Computed values

Crystal; Space group; System; Functional; Remark; Result
HNMe2 adsorbed on bare tetragonal SrTiO3(001), TiO2-ended; -; coverage 0.83 × 10¹⁴ cm⁻², molecular state; r2SCAN+rVV10; the real surface's reconstruction is left out; "shortest bond from adsorbate N to surface Ti 2.21 Å; largest change in C-N bond length on adsorption 0.017 Å"
bond scission in SiI2* yielding SiI* + I* on Si-terminated TaSi2(10-12) after adsorption of an additional 15.7 Si atoms nm⁻²; -; 1.53 nm² of surface per periodic cell; rev-vdW-DF2; "the barrier may be too high, as the path starts above the reactants' lowest state; counts from the reactant's rearranged layer; the top may be too high, as its layer is in a higher form than the reactant's; the layer is metastable"; "I-Si distance in the transition state (breaking bond) 3.15 Å; magnitude of the transition state's imaginary frequency (rigid slab) 61 cm-1; net Bader charge on the adsorbate in the transition state -0.40 e; zero-point correction to the forward barrier -0.02 eV"
amorphous InGaZnO_x (In/Ga/Zn molar ratio 2/1/3); -; "O atom (bonded to 1 In and 3 Zn; 3.06 Å from the defect) at interstitial H (charge -1; as a hydroxyl; nearest metals Zn at 2.2 Å, In at 2.4 Å, In at 2.6 Å, Zn at 2.7 Å and Zn at 2.8 Å)"; r²SCAN; "not checked against measurements; a learned potential made the glass; it may ionize in a larger cell; metals trap two of the electrons, and in HSE06 such forms are almost never as stable as charge +1; without the cell's charged background, about 0.2 eV higher per unit of positive charge; with the core hole its sign may differ"; "initial-state O 1s binding-energy shift (relative to its element's mean in the defect-free film) 0.06 eV; initial-state O 1s binding-energy shift (relative to the same atom without the defect) 0.10 eV"
amorphous InGaZnO_x (In/Ga/Zn molar ratio 3/2/1); -; "O atom (bonded to 1 In, 2 Ga and 1 Zn; 3.29 Å from the defect) at interstitial H (charge +1; as a hydroxyl; nearest metals In at 2.4 Å, In at 2.6 Å, Ga at 3.0 Å, In at 3.1 Å and In at 3.3 Å)"; HSE06 on r2SCAN geometries; "such values missed their lab check; a learned potential made the glass"; quadrupole coupling C_Q of ¹⁷O 3.95 MHz
vitreous GeS2; -; one Ne atom, at one cell's bottleneck, in a ring of 9 Ge and 8 S atoms, centred 2.4 Å from the nearest atom of the undisturbed glass, closest contact Ne to S 2.84 Å; r2SCAN on r2SCAN+rVV10 geometries; "not checked against measurements; a learned potential made the glass; a lower site may be missing; the top is approximate, as no saddle converged"; barrier to diffusion (highest point of the easiest path through the glass, relative to the lowest site) 0.38 eV
bixbyite In2O3; Ia-3; N on O's site next to Si on In's site, in its lowest form at each charge; r²SCAN; "the supercell may bias an open shell's anisotropy; not checked against measurements"; "lowest principal value of the elastic dipole (positive if it expands the crystal) (charge +3, Fermi level at the valence band top) -5.9 eV; middle principal value of the elastic dipole (positive if it expands the crystal) (charge +3, Fermi level at the valence band top) -0.4 eV; highest principal value of the elastic dipole (positive if it expands the crystal) (charge +3, Fermi level at the valence band top) 7.2 eV"
rutile SnO2; No. 136; Sn-site Tc, charge 0, spin 3/2, about D2h symmetry, nucleus: O with 1 Tc at 2.02 Å and 2 Sn at 2.07 Å, 2.02 Å from the atom with the most spin, mean of 4 alike; HSE; -; "principal ¹⁷O hyperfine value (smallest in size) 1.27 MHz; principal ¹⁷O hyperfine value (middle in size) 4.79 MHz; principal ¹⁷O hyperfine value (largest in size) -5.70 MHz; core-polarization part of the isotropic ¹⁷O hyperfine coupling 2.09 MHz"
fluorinated (-111) surface of monoclinic ZrO2 (18.0 F per nm²); -; etch step HCl(g) → Cl (on 1 Zr) + H (on 1 O), with the surface's Zr-F, Zr-F and Zr-F formed, and F-Zr, Zr-F and Zr-F parted (HCl splitting its H-Cl bond, starting over Zr and O), computational cell spanning 1.33 nm² in the surface plane; HSE06-D3(BJ)//r2SCAN+rVV10; "not checked against measurements; the surface is metastable, as it has a lower form"; "adsorption energy before reaction (negative if bound) -0.39 eV; reaction energy (from the separated reactants to the product) 0.46 eV"
quartz-type GeO2; -; Ge-site Al next to a missing O atom, charge 0, spin 1/2, about C1 symmetry, nucleus: O with 2 Ge at 1.74 Å, 4.43 Å from the atom with the most spin; HSE; -; net p spin on the atom (in its PAW sphere) 0.005 electrons
niobium arsenide NbAs; No. 109; substrate-free layer, 2.95 nm thick, parallel to the (001) plane, 20 atomic planes, different top and bottom terminations (top: Nb), ordered array of 8.3 N adatoms per nm² on the upper surface; PBEsol on rescaled r2SCAN geometries; -; density of states at the Fermi level (per atom of the conductor) 0.243 states/(eV atom)
MoO2Cl2 on N(CH3)2-covered, Si-terminated Mo3Si(110) (N(CH3)2 coverage 3.7 nm⁻²); -; 1.35 nm² of surface per periodic cell; r2SCAN+rVV10//rev-vdW-DF2; "the same calculation in rev-vdW-DF2 missed its lab check on clean surfaces; the layer rearranges into a higher form than its reference, and a lower one may exist; it may split as it lands; the search may have missed a lower arrangement of the layer"; change in adsorption energy from the clean surface (positive if weaker) 0.13 eV
surface reaction CH3CH2OH* → CH3CHOH* + H* over Ir(111) in the presence of 3.1 adsorbed acac groups per nm²; -; 1.61 nm² cell, acac: acetylacetonate; harmonic transition-state theory on RPBE//rev-vdW-DF2; "the layer has a lower arrangement that the search missed; the search may have missed a lower arrangement of the layer; the reactant is unbound in this method, so this means little"; "log10 of the forward rate constant in s⁻¹ (200 °C) 3.6; log10 of the forward rate constant in s⁻¹ (300 °C) 5.3; log10 of the forward rate constant in s⁻¹ (400 °C) 6.5"